Compound & Space group & Case & Method & Remark & Result \\
\hline
Pt3Cd & Pm-3m & on the lattice of Pt3In & MACE-MPA-0 (machine-learned potential) & - & wavenumber of the lowest-lying optical phonon at the Brillouin zone centre (negative if imaginary) 87.67 cm-1 \\
PbBaSe₂ & R3̄m & - & GGA-PBEsol & - & m_e* 0.22 m_0 \\
CuZn2Si & Pmm2 & on the lattice of CuZn2Al & LDA & - & calculated E_g 0.00 eV \\
NaK2Rb2F5 & C2/m & - & r²SCAN & - & formation energy from the elements -2.87 eV per atom \\
In₂ZrY₂ & Immm & - & GGA-PBEsol & - & incompressibility 69 GPa \\
GaScN₂ & P4/nmm & lattice parameters set to ScInN₂ values & r²SCAN+D3(BJ) & doubtful: a control may not isolate what it is meant to, or may not be quite as described & calculated E_g 1.09 eV \\
AuCuBeSiSe₄ & I4̄ & - & optPBE-vdW & - & frequency of the highest optical mode at Γ in the computed cell 476.2 cm-1 \\
TlMgCl₃ & Pm3̄m & - & HSE & - & V/N 24.9 Å³/atom \\
Cu₃Si₂ & R3̄m & under +2.25% shear between [0001] and [11̄00] & GGA-PBEsol & - & wavenumber of the lowest-lying optical phonon at the Brillouin zone centre (negative if imaginary) 84.91 cm-1 \\
CdHOBr & P63mc & +4.5% biaxial strain in the (0001) plane, other dimensions held & LDA & - & calculated direct band gap 1.370 eV \\
Y₂MgO₄ & Imma & - & BEEF-vdW & doubtful & hole conductivity effective mass (directional harmonic mean) 2.162 m_0 \\
GaTa₃ & Pm3̄n & - & SevenNet-0 (machine-learned potential) & - & V/N 17.5 Å³/atom \\